| Crystal | Space group | Case | Functional | Result |
|---|---|---|---|---|
| VPt3 | P21/m | - | r²SCAN | a 4.784 angstrom; unit cell dimension b 5.465 angstrom; c lattice constant 9.103 angstrom; density 18.06 g/cm³; average nearest-neighbor distance 2.686 angstrom; conventional-cell β 100.5 ° |
| Mg6InAl | P4/mmm | Ag substituting for Mg (next to 2 Al, 2 In and 8 Mg), 16.7% Ag | r²SCAN | a 4.329 angstrom; c lattice constant 8.703 angstrom; mean distance between the dopant and its 12 nearest neighbours 3.033 angstrom; atomic volume change ΔΩ/Ω0 -5.125 % |